HSE06 on r²SCAN geometries gives a Ga atom (bonded to 4 O; 3.61 Å from the defect) at an O vacancy (charge +2; the missing O was bonded to 2 Ga and 1 Zn; nearest metals Zn at 2.1 Å, Ga at 2.4 Å, Ga at 2.6 Å, Ga at 2.9 Å and Ga at 3.2 Å) in amorphous Ga-Zn oxide (Ga:Zn = 5:1) (remark: such values missed their lab check; a learned potential made the glass) a quadrupole coupling C_Q of ⁷¹Ga of 6.8 MHz.
r2SCAN meta-GGA predicts that a Ga atom (bonded to 4 O; 3.90 Å from the defect) at interstitial H (charge +1; as a hydroxyl; nearest metals Ga at 2.4 Å, Zn at 2.5 Å, Zn at 2.6 Å, Ga at 2.8 Å and Ga at 3.1 Å) in non-crystalline Ga-Zn oxide of metal composition Ga:Zn = 2:1 (remark: such values missed their lab check; a learned potential made the glass) has a quadrupole coupling C_Q of ⁷¹Ga of -12.2 MHz and a field-gradient asymmetry η of 0.57.
r2SCAN meta-GGA predicts that a Ga atom (bonded to 4 O; to 5 O without the defect; 2.29 Å from the defect) at an O vacancy holding one H (charge +1; as H on metal; the missing O was bonded to 3 In and 1 Ga; nearest metals In at 2.2 Å, In at 2.2 Å, In at 2.2 Å, Ga at 2.3 Å and Ga at 4.0 Å) in non-crystalline In-Ga oxide of metal composition In:Ga = 2:1 (remark: such values missed their lab check; a learned potential made the glass) has a quadrupole coupling C_Q of ⁷¹Ga of 20.5 MHz and a field-gradient asymmetry η of 0.21.
r2SCAN meta-GGA predicts that a Ga atom (bonded to 4 O; 3.68 Å from the defect) at an O vacancy (charge +2; the missing O was bonded to 1 In and 2 Ga; nearest metals Ga at 1.7 Å, Ga at 2.0 Å, In at 2.5 Å, Ga at 3.0 Å and Ga at 3.0 Å) in non-crystalline In-Ga oxide of metal composition In:Ga = 1:2 (remark: such values missed their lab check; a learned potential made the glass) has a quadrupole coupling C_Q of ⁷¹Ga of 16.3 MHz and a field-gradient asymmetry η of 0.74.
r2SCAN meta-GGA gives a Ga atom (bonded to 4 O; 3.37 Å from the defect) at an O vacancy holding one H (charge -1; as H on metal; the missing O was bonded to 3 Ga; nearest metals Ga at 1.6 Å, Ga at 1.9 Å, Ga at 2.1 Å, Ga at 3.2 Å and Ga at 3.4 Å) in amorphous Ga2O3 (a-Ga2O3) (remark: such values missed their lab check; a learned potential made the glass; metals trap two of the electrons; the sign means little, as η is near 1) a quadrupole coupling C_Q of ⁷¹Ga of -11.9 MHz and a field-gradient asymmetry η of 0.98.
HSE06 on r²SCAN geometries gives a Ga atom (bonded to 4 O; 3.45 Å from the defect) at an O vacancy holding one H (charge -1; as H on metal; the missing O was bonded to 1 In, 1 Ga and 2 Zn; nearest metals Zn at 1.9 Å, Zn at 2.0 Å, Ga at 2.2 Å, In at 2.2 Å and Ga at 3.4 Å) in a-InGaZnO (In:Ga:Zn = 1:4:1) (remark: such values missed their lab check; a learned potential made the glass; metals trap two of the electrons, and in HSE06 such forms are almost never as stable as charge +1; includes a lasting rearrangement of the glass) a quadrupole coupling C_Q of ⁷¹Ga of 17.4 MHz.
LAK on r²SCAN geometries gives a Ga atom (bonded to 4 O; to 5 O without the defect; 2.38 Å from the defect) at an O vacancy holding one H (charge -1; as H on metal; the missing O was bonded to 2 Ga and 2 Zn; nearest metals Ga at 1.8 Å, Zn at 2.2 Å, Ga at 2.4 Å, Zn at 3.3 Å and Ga at 3.6 Å) in amorphous In-Ga-Zn oxide (In:Ga:Zn = 1:3:2) (remark: such values missed their lab check; a learned potential made the glass; metals trap two of the electrons, and in HSE06 such forms are almost never as stable as charge +1) a quadrupole coupling C_Q of ⁷¹Ga of 21.3 MHz.
r2SCAN meta-GGA predicts that a Ga atom (bonded to 4 O; 3.63 Å from the defect) at an O vacancy (charge +2; the missing O was bonded to 2 In, 1 Ga and 1 Zn; nearest metals Ga at 2.1 Å, In at 2.3 Å, Zn at 2.6 Å, In at 3.1 Å and Zn at 3.3 Å) in a-InGaZnO (In:Ga:Zn = 1:2:1) (remark: such values missed their lab check; a learned potential made the glass) has a quadrupole coupling C_Q of ⁷¹Ga of -16.4 MHz and a field-gradient asymmetry η of 0.87.